Compound & Space group & Theory & Result \\
\hline
Ni$_4$IrPt$_3$ & C2/m & r²SCAN & PDOS(E$_F$) of nickel 3d orbitals per eV per atom of Ni 1.20; PDOS(E$_F$) of iridium 5d orbitals per eV per atom of Ir 0.83; PDOS(E$_F$) of platinum 5d orbitals per eV per atom of Pt 0.49 \\
FeCoIrGa & F$\bar{4}$3m & r²SCAN & PDOS(E$_F$) of iron 3d orbitals per eV per atom of Fe 0.059; PDOS(E$_F$) of cobalt 3d orbitals per eV per atom of Co 0.12; PDOS(E$_F$) of iridium 5d orbitals per eV per atom of Ir 0.21; PDOS(E$_F$) of gallium 4s orbitals per eV per atom of Ga 0.025; PDOS(E$_F$) of gallium 4p orbitals per eV per atom of Ga 0.15 \\
Ca$_3$Cu$_2$Al$_9$ & Immm & r²SCAN & PDOS(E$_F$) of calcium 3d orbitals per eV per atom of Ca 0.40; PDOS(E$_F$) of copper 3d orbitals per eV per atom of Cu 0.066; PDOS(E$_F$) of aluminum 3p orbitals per eV per atom of Al 0.25 \\
Cu$_2$PdGa & P4/mmm & r²SCAN & PDOS(E$_F$) of copper 3d orbitals per eV per atom of Cu 0.16; PDOS(E$_F$) of palladium 4d orbitals per eV per atom of Pd 0.35; PDOS(E$_F$) of gallium 4s orbitals per eV per atom of Ga 0.059; PDOS(E$_F$) of gallium 4p orbitals per eV per atom of Ga 0.63 \\
CaMg2Cu2Sn2 & R-3m & r²SCAN & PDOS(E$_F$) of calcium 3d orbitals per eV per atom of Ca 0.31; PDOS(E$_F$) of copper 3d orbitals per eV per atom of Cu 0.052; PDOS(E$_F$) of tin 5s orbitals per eV per atom of Sn 0.007; PDOS(E$_F$) of tin 5p orbitals per eV per atom of Sn 0.26 \\
RbAgPuSeS$_2$ & P2$_1$/m & r2SCAN+rVV10 & PDOS(E$_F$) of silver 4d orbitals per eV per atom of Ag 0.067; PDOS(E$_F$) of plutonium 6d orbitals per eV per atom of Pu 0.050; PDOS(E$_F$) of plutonium 5f orbitals per eV per atom of Pu 1.49; PDOS(E$_F$) of selenium 4p orbitals per eV per atom of Se 0.25; PDOS(E$_F$) of sulfur 3p orbitals per eV per atom of S 0.031 \\
Cs2AcU3O12 & R-3m & r²SCAN & PDOS(E$_F$) of actinium 6d orbitals per eV per atom of Ac 0.13; PDOS(E$_F$) of actinium 5f orbitals per eV per atom of Ac 0.070; PDOS(E$_F$) of uranium 6d orbitals per eV per atom of U 0.013; PDOS(E$_F$) of uranium 5f orbitals per eV per atom of U 0.42; PDOS(E$_F$) of oxygen 2p orbitals per eV per atom of O 0.58 \\
Y2Pd2Pt4P & I4/mmm & r²SCAN & PDOS(E$_F$) of yttrium 4d orbitals per eV per atom of Y 0.39; PDOS(E$_F$) of palladium 4d orbitals per eV per atom of Pd 0.18; PDOS(E$_F$) of platinum 5d orbitals per eV per atom of Pt 0.28; PDOS(E$_F$) of phosphorus 3p orbitals per eV per atom of P 0.24 \\
Y$_2$CuAl$_3$ & P3m1 & r²SCAN & PDOS(E$_F$) of yttrium 4d orbitals per eV per atom of Y 0.63; PDOS(E$_F$) of copper 3d orbitals per eV per atom of Cu 0.11; PDOS(E$_F$) of aluminum 3p orbitals per eV per atom of Al 0.21 \\
Sc2Sn3 & Fdd2 & r²SCAN & PDOS(E$_F$) of scandium 3d orbitals per eV per atom of Sc 0.68; PDOS(E$_F$) of tin 5s orbitals per eV per atom of Sn 0.043; PDOS(E$_F$) of tin 5p orbitals per eV per atom of Sn 0.30 \\
NiSi$_4$P$_4$ & P1 & r²SCAN & PDOS(E$_F$) of nickel 3d orbitals per eV per atom of Ni 0.16; PDOS(E$_F$) of silicon 3p orbitals per eV per atom of Si 0.045; PDOS(E$_F$) of phosphorus 3p orbitals per eV per atom of P 0.033 \\
Ca$_3$Pt$_2$Zn$_9$ & Immm & r²SCAN & PDOS(E$_F$) of calcium 3d orbitals per eV per atom of Ca 0.52; PDOS(E$_F$) of platinum 5d orbitals per eV per atom of Pt 0.20; PDOS(E$_F$) of zinc 3d orbitals per eV per atom of Zn 0.007 \\
CaPt$_4$Bi & F$\bar{4}$3m & r²SCAN & PDOS(E$_F$) of calcium 3d orbitals per eV per atom of Ca 0.27; PDOS(E$_F$) of platinum 5d orbitals per eV per atom of Pt 0.57; PDOS(E$_F$) of bismuth 6s orbitals per eV per atom of Bi 0.010; PDOS(E$_F$) of bismuth 6p orbitals per eV per atom of Bi 1.38 \\
YZr$_2$Zn$_9$ & R$\bar{3}$m & r²SCAN & PDOS(E$_F$) of yttrium 4d orbitals per eV per atom of Y 0.81; PDOS(E$_F$) of zirconium 4d orbitals per eV per atom of Zr 1.14; PDOS(E$_F$) of zinc 3d orbitals per eV per atom of Zn 0.012 \\
Sr$_3$Ge$_2$Si$_2$ & C2/m & r²SCAN & PDOS(E$_F$) of strontium 4d orbitals per eV per atom of Sr 0.24; PDOS(E$_F$) of germanium 4s orbitals per eV per atom of Ge 0.012; PDOS(E$_F$) of germanium 4p orbitals per eV per atom of Ge 0.20; PDOS(E$_F$) of silicon 3p orbitals per eV per atom of Si 0.28 \\
TbAl$_2$Si$_2$ & P$\bar{3}$m1 & r²SCAN & PDOS(E$_F$) of terbium 5d orbitals per eV per atom of Tb 0.70; PDOS(E$_F$) of aluminum 3p orbitals per eV per atom of Al 0.13; PDOS(E$_F$) of silicon 3p orbitals per eV per atom of Si 0.11 \\
Mg$_4$CoSn & Immm & r²SCAN & PDOS(E$_F$) of cobalt 3d orbitals per eV per atom of Co 0.11; PDOS(E$_F$) of tin 5s orbitals per eV per atom of Sn 0.017; PDOS(E$_F$) of tin 5p orbitals per eV per atom of Sn 0.31 \\
Zr2AgC & Cmcm & r²SCAN & PDOS(E$_F$) of zirconium 4d orbitals per eV per atom of Zr 0.93; PDOS(E$_F$) of silver 4d orbitals per eV per atom of Ag 0.052; PDOS(E$_F$) of carbon 2p orbitals per eV per atom of C 0.12 \\
La2Ir3CuSi4 & P-4m2 & r²SCAN & PDOS(E$_F$) of lanthanum 5d orbitals per eV per atom of La 0.66; PDOS(E$_F$) of lanthanum 4f orbitals per eV per atom of La 0.083; PDOS(E$_F$) of iridium 5d orbitals per eV per atom of Ir 0.50; PDOS(E$_F$) of copper 3d orbitals per eV per atom of Cu 0.12; PDOS(E$_F$) of silicon 3p orbitals per eV per atom of Si 0.40 \\
TiTaSnC & P$\bar{6}$m2 & r²SCAN & PDOS(E$_F$) of titanium 3d orbitals per eV per atom of Ti 0.89; PDOS(E$_F$) of tantalum 5d orbitals per eV per atom of Ta 0.90; PDOS(E$_F$) of tin 5s orbitals per eV per atom of Sn 0.050; PDOS(E$_F$) of tin 5p orbitals per eV per atom of Sn 0.21; PDOS(E$_F$) of carbon 2p orbitals per eV per atom of C 0.078 \\
Zr$_3$InN & C2/m & r²SCAN & PDOS(E$_F$) of zirconium 4d orbitals per eV per atom of Zr 0.48; PDOS(E$_F$) of indium 5s orbitals per eV per atom of In 0.030; PDOS(E$_F$) of indium 5p orbitals per eV per atom of In 0.23; PDOS(E$_F$) of nitrogen 2p orbitals per eV per atom of N 0.035 \\
La$_8$PdPt$_5$ & I$\bar{4}$ & r²SCAN & PDOS(E$_F$) of lanthanum 5d orbitals per eV per atom of La 1.27; PDOS(E$_F$) of lanthanum 4f orbitals per eV per atom of La 0.17; PDOS(E$_F$) of palladium 4d orbitals per eV per atom of Pd 0.16; PDOS(E$_F$) of platinum 5d orbitals per eV per atom of Pt 0.16 \\
SrCu3Ga2 & Cmcm & r²SCAN & PDOS(E$_F$) of strontium 4d orbitals per eV per atom of Sr 0.69; PDOS(E$_F$) of copper 3d orbitals per eV per atom of Cu 0.11; PDOS(E$_F$) of gallium 4s orbitals per eV per atom of Ga 0.049; PDOS(E$_F$) of gallium 4p orbitals per eV per atom of Ga 0.45 \\
Ca$_3$Pd$_2$As$_4$ & C2/m & r²SCAN & PDOS(E$_F$) of calcium 3d orbitals per eV per atom of Ca 0.22; PDOS(E$_F$) of palladium 4d orbitals per eV per atom of Pd 0.33; PDOS(E$_F$) of arsenic 4s orbitals per eV per atom of As 0.013; PDOS(E$_F$) of arsenic 4p orbitals per eV per atom of As 0.43 \\